Simulation summary

ordered FeS0.5Se0.5 [P2_1/m, #11] by DFT (PBEsol) -> net magnetization 0.00 μB per atom